DFT results

SnInAuZr (No. 47)
functional: SCAN
volume: 20.5 Å³ per atom

ordered Cd0.25Zn0.75Se0.25S0.5Te0.25 (No. 8)
functional: r2SCAN
volume: 23.9 Å³ per atom

MgTi2Mo (P4/mmm)
functional: WC
energy of formation: -0.02 eV per atom

ordered BaGa0.5Al3.5 (No. 115)
functional: SevenNet-0 (machine-learned potential)
lowest optical phonon at the zone centre (negative if imaginary): 44.35 cm⁻¹

BiCu2LaO2Se2 (No. 99)
functional: LDA
elastic constant C44: 17.62 GPa
Poisson's ratio (Hill average): 0.353
longitudinal speed of sound in a polycrystal: 3.981 km/s
transverse speed of sound in a polycrystal: 1.895 km/s
elastic Debye temperature: 246.9 K

Al2In3N4As (No. 160), -2% biaxial strain in the (10-10) plane
functional: r2SCAN
remark: without LO-TO splitting
top optical phonon: 758 cm⁻¹

HgMn3Te4 (No. 6)
functional: PBEsol
remark: not the ground state
calculated band gap: 0.00 eV

Cu3Ta (No. 123)
functional: TM
density of states within about 0.4 eV of the Fermi level: 1.327 states/eV per atom